Computed values

cubic Br8 Na6 Sr1 [Fm-3m] by r2SCAN+rVV10 -> bulk modulus 20 GPa
rhombohedral Al2 C1 N2 Ti5 [R-3m] by r2SCAN -> E_form -1.22 eV/atom
Li2Zn2Mo3O12 [P-1] by r2SCAN+U -> E_form -2.01 eV/atom
monoclinic C2 Ta1 Ti2 [C2/c], Heᵢ center by r2SCAN -> interstitial helium binding energy -2.90 eV, partial atomic volume of a single added He atom 4.5 Å3, net cell magnetic moment change ΔM for one added He atom 0.00 μB
YRh4Ge2 [Pnma], (410) surface by r2SCAN -> r2SCAN molecular adsorption energy of H₂ -0.47 eV
TiPd2 [I4/mmm], (112) surface by r2SCAN -> work function Φ 4.08 eV
Ba2Ag2Te3 [C2/m] by r2SCAN+rVV10 -> elongation ratio of the Wulff shape 1.08, flatness of the Wulff polyhedron 1.12, surface area fraction of the dominant form on the equilibrium crystal shape 32 %, weighted surface energy of the Wulff shape 0.44 J/m², E_f of a 5 nm nanoparticle -1.107 eV/atom, sphericity of the Wulff shape 0.899
Cu8Si [I4/mmm] by revTPSS -> magnetization M 0.00 μ_B/atom
orthorhombic Ga2 O4 V1 [Imma] by HSE06 -> maximum atomic magnetic moment μ_max 2.16 μB, saturation magnetization 0.00 T
Sc4In2C [I4/mmm] by r2SCAN (remark: the magnetic order is undecided) -> magnetization M 0.06 μ_B/atom
orthorhombic Au2 Bi2 Ca3 [Cmmm] by r2SCAN+rVV10 -> average volume per atom 26.4 A^3/atom
triclinic Mg2 O24 S5 Sn2 Te1 [P1] by r2SCANh -> magnetization M 0.00 μ_B/atom